Calculated properties

Task: estimate the LDA on r2SCAN+rVV10 geometries result for an isolated slab with 8 metal-atom layers built from bulk ferroelectric Pca21 HfO$_2$ in the (001) orientation (polar axis [001], 2 H$_2$O added to each side of the 26 Å² surface cell, positive and negative refer to the as-cut polarization) (remark: not checked against measurements; the film left that phase as it relaxed, and what it became depends on the search; sensitive to the arrangement of H).
Answer: ΔE$_{vac}$ (P+ surface minus P− surface) -0.46 eV

Task: estimate the r2SCAN+rVV10 result for an isolated slab with 6 metal-atom layers built from bulk ferroelectric Pca21 Hf$_{0.5}$Zr$_{0.5}$O$_2$ in the (100) orientation (polar along c, Hf and Zr ordered in alternate layers, after adsorption of 1 HCl on each face of the 26 Å² cell) (remark: not checked against measurements; sensitive to the arrangement of H).
Answer: ΔE$_{vac}$ (P+ surface minus P− surface) -0.22 eV and ionization potential change ΔI compared with the bare slab (bulk valence band top to vacuum level, both faces averaged) 0.57 eV